{"formula": "PbS", "sg": "No. 225", "case": "decohesion between adjacent (111) planes, fracture surfaces ending in Pb and S layers respectively, originally 1.73 Å apart", "xc": "PBEsol on rescaled r2SCAN geometries", "remark": "not checked against measurements; may be of another magnetic state", "maximum traction under rigid separation (estimated at the r2SCAN peak-traction opening) [GPa]": 15.5}
{"formula": "a C vacancy near the interface of SiO2 on 4H-SiC(11-20)", "case": "6.9 Å into the 4H-SiC from interface 1, at a site bonded to 4 Si", "xc": "HSE06", "remark": "one site in one model; shallow levels aren't counted", "stable charge state at the VBM of 4H-SiC [e]": 2, "defect charge state with the Fermi level at the conduction band edge of 4H-SiC [e]": -2}
{"formula": "gas-phase oxidative addition Rh(C2H4)2(acac) + GeH4 → RhH(C2H4)2(GeH3)(acac)", "case": "acac: acetylacetonate", "xc": "r2SCAN-D4//ωB97X-D3(BJ)", "remark": "the same calculation in ωB97M-V missed its lab check on transition metals' reaction enthalpies; a species has a lower, rearranged form", "ΔH_rxn at 298 K [kJ/mol]": -8.7}
{"formula": "amorphous indium gallium oxide with an atomic In:Ga ratio of 1:2", "case": "O atom (bonded to 1 In and 2 Ga; 3.63 Å from the defect) at interstitial H (charge +1; as a hydroxyl; nearest metals Ga at 2.3 Å, Ga at 2.4 Å, In at 2.5 Å, Ga at 3.0 Å and In at 3.0 Å)", "xc": "r2SCAN", "remark": "not checked against measurements; a learned potential made the glass; without the cell's charged background, about 0.2 eV higher per unit of positive charge; with the core hole its sign may differ", "ΔEB(O 1s, initial state) with respect to the pristine-film O average [eV]": 0.07, "change in the atom's initial-state O 1s binding energy on introducing the defect [eV]": 0.09}
{"formula": "a bilayer of WSSe (S-W-Se from the bottom) on WSSe (Se-W-S from the bottom) sliding from AbA BcB to AbA CaC stacking", "case": "at -2% biaxial strain, sites lettered from the bottom, anions in capitals", "xc": "optB86b-vdW", "remark": "not checked against measurements; sensitive to the choice of valence shells", "shear domain-wall energy per unit length in the FK model [eV/nm]": 1.021, "EDW (tensile wall, FK model) [eV/nm]": 1.603, "tensile soliton width (Frenkel-Kontorova model) [nm]": 7.03}
{"formula": "the product complex of the gas-phase ligand exchange RuH(O)F3 + SiH4 → RuH2(O)F2 + SiH3F", "case": "singlet", "xc": "ωB97X-D3(BJ)", "Ru–F separation for the bond that undergoes scission in the reaction [Å]": 2.94, "MBO(Ru–F) for the bond broken during the reaction": 0.05, "Si–H separation for the bond that undergoes scission in the reaction [Å]": 3.72, "MBO(Si–H) for the bond broken during the reaction": 0.00, "Ru–H separation for the bond created by the reaction [Å]": 1.57, "Mayer bond order for the ruthenium–hydrogen bond established in the course of the reaction": 0.88}
{"formula": "amorphous indium gallium zinc oxide with an atomic ratio of In:Ga:Zn = 3:2:1", "case": "O atom (bonded to 2 In and 1 Ga; 3.56 Å from the defect) at an O vacancy holding two H (charge +2; as one H on metal and a hydroxyl; the missing O was bonded to 2 In and 1 Ga; nearest metals In at 2.0 Å, In at 2.1 Å, Ga at 2.8 Å, Ga at 3.0 Å and Ga at 3.4 Å)", "xc": "r2SCAN", "remark": "not checked against measurements; a learned potential made the glass; without the cell's charged background, about 0.2 eV higher per unit of positive charge; with the core hole its sign may differ", "ΔEB(O 1s, initial state) with respect to the pristine-film O average [eV]": -0.09, "change in the atom's initial-state O 1s binding energy on introducing the defect [eV]": -0.04}
{"formula": "inverse spinel O4SnZn2", "sg": "No. 91", "case": "Sn-site Si (SiSn), chemical potentials referenced to the elemental phases", "xc": "r2SCAN with HSE06 band edges", "remark": "not checked against measurements", "defect formation energy with EF halfway between the VBM and CBM [eV]": -2.52, "ground-state defect charge for EF − EV = Eg/2 [e]": 0.00}
{"formula": "reaction WBr5(g) + 5/4 N2H4(g) → W(s) + 5/4 N2(g) + 5 HBr(g), per W atom deposited", "xc": "CCSD(T) with measured sublimation enthalpies", "enthalpy change of the reaction at 298 K [eV]": -1.03}
{"formula": "gaseous Ni(OH)(iPr-amd)", "case": "name: (N,N'-diisopropylacetamidinato)(hydroxo)nickel", "xc": "B2GP-PLYP-D3(BJ)//ωB97X-D3(BJ)", "remark": "not checked against measurements", "vertical IP [eV]": 7.69, "EA_ad [eV]": 1.40, "first VDE of the corresponding monoanion [eV]": 1.67}
{"formula": "Ge", "case": "S–F complex (S_{Ge}–F_{i}), at the measured lattice, charge -1, atom: F with 2 Ge at 1.85 to 2.39 Å, part of the defect", "xc": "r2SCAN", "ground-state q_Bader(F) [e]": -0.77}
{"formula": "amorphous gallium zinc oxide with an atomic Ga:Zn ratio of 5:1", "case": "Ga atom (neighbours O at 1.87, 1.87, 1.91 and 1.97 Å; nearest metal Ga at 2.69 Å; 4.82 Å from the defect) at an O vacancy holding one H (charge 0; as H on metal; the missing O was bonded to 3 Ga; nearest metals Ga at 1.5 Å, Ga at 2.9 Å, Ga at 3.1 Å, Ga at 3.2 Å and Ga at 3.3 Å)", "xc": "HSE06 on r2SCAN geometries", "remark": "not checked against measurements; a learned potential made the glass; this method's Ga and In couplings were 30 to 70% too small in two measured radicals; the isotropic part lacks core polarization; this form is never the stable one in HSE06", "⁶⁹Ga isotropic HFC constant [MHz]": 656, "⁶⁹Ga principal hyperfine coupling (smallest in magnitude) [MHz]": 619, "gallium-69 principal hyperfine parameter A of intermediate magnitude [MHz]": 624, "largest-magnitude ⁶⁹Ga A-tensor principal component [MHz]": 725}